{"compound": "PtNiTa", "space_group": "C2/m, #12", "system": "under 6 GPa", "method": "r2SCAN", "remark": "doubtful: the average over energy may be far from the value at the Fermi level itself, and can even change the other way", "mean density of states in a window of roughly ±0.4 eV centred on EF [states/eV per atom]": 0.412}